formula & case & functional & remark & result \\
\hline
gas-phase ligand-exchange reaction AlH(CH3)2 + GeH4 → AlH2(CH3) + GeH3CH3 & - & PW6B95-D3(BJ)//ωB97X-D3(BJ) & not checked against measurements & heat of reaction ΔH at 298 K 17.2 kJ mol⁻¹ \\
gas-phase addition MoO2Br2 + SiCl(CH3)3 → MoO(Si(CH3)3(O))Br2Cl & - & r²SCAN-D4//ωB97X-D3(BJ) & not checked against measurements & heat of reaction ΔH at 298 K -33.7 kJ mol⁻¹ \\
gas-phase protolysis Co(tmeda)Cl2 + H2O2 → Co(tmeda)(OOH)Cl + HCl & tmeda: tetramethylethylenediamine & ωB97M-V//ωB97X-D3(BJ) & this method missed its lab check on transition metals' reaction enthalpies & heat of reaction ΔH at 298 K 69.3 kJ mol⁻¹; Gibbs free energy change for the reaction at 100 °C and 1 bar 74.1 kJ mol⁻¹; Gibbs free energy change for the reaction at 200 °C and 1 bar 75.4 kJ mol⁻¹; Gibbs free energy change for the reaction at 300 °C and 1 bar 76.5 kJ mol⁻¹; Gibbs free energy change for the reaction at 400 °C and 1 bar 77.5 kJ mol⁻¹ \\
gas-phase reaction between RuOF4 and SiCl2 yielding the insertion product RuO(SiCl2F)F3 & - & PW6B95-D3(BJ)//ωB97X-D3(BJ) & the same calculation in ωB97M-V missed its lab check on transition metals' reaction enthalpies; a species has a lower, rearranged form & heat of reaction ΔH at 298 K -363.3 kJ mol⁻¹ \\
the gas-phase reaction Hf(MeCp)2(CH3)2 + cyclo[CH2SiH2CH2SiH2] → Hf(CH2SiH2CH2SiH2(cyclo[CHCHCHCHC(CH3)]))(MeCp)(CH3)2 & second reactant: a molecular model of a carbosilane ring of two Si; surface modeled: a low-k organosilicate & ωB97M-V//ωB97X-D3(BJ) & not checked against measurements & heat of reaction ΔH at 298 K 62.7 kJ mol⁻¹; Gibbs free energy change for the reaction at 100 °C and 1 bar 115.8 kJ mol⁻¹; Gibbs free energy change for the reaction at 200 °C and 1 bar 131.8 kJ mol⁻¹; Gibbs free energy change for the reaction at 300 °C and 1 bar 147.9 kJ mol⁻¹; Gibbs free energy change for the reaction at 400 °C and 1 bar 164.1 kJ mol⁻¹ \\
gas-phase ligand exchange SiH3N(CH3)2 + SiH(CH3)3 → SiH4 + Si(CH3)3(N(CH3)2) & - & r²SCAN-D4//ωB97X-D3(BJ) & not checked against measurements & heat of reaction ΔH at 298 K -12.5 kJ mol⁻¹ \\
gas-phase ligand-exchange reaction AlF3 + In(CH3)3 → Al(CH3)F2 + In(CH3)2F & - & ωB97M-V//ωB97X-D3(BJ) & not checked against measurements & heat of reaction ΔH at 298 K 41.7 kJ mol⁻¹; Gibbs free energy change for the reaction at 100 °C and 1 bar 39.2 kJ mol⁻¹; Gibbs free energy change for the reaction at 200 °C and 1 bar 38.5 kJ mol⁻¹; Gibbs free energy change for the reaction at 300 °C and 1 bar 37.7 kJ mol⁻¹; Gibbs free energy change for the reaction at 400 °C and 1 bar 37.0 kJ mol⁻¹ \\
Sc(NH2)Br2 + NH3 → Sc(NH2)2Br + HBr (gas-phase protonolysis) & - & PBE0-D3(BJ)//ωB97X-D3(BJ) & the same calculation in ωB97M-V missed its lab check on transition metals' reaction enthalpies & heat of reaction ΔH at 298 K 110.2 kJ mol⁻¹ \\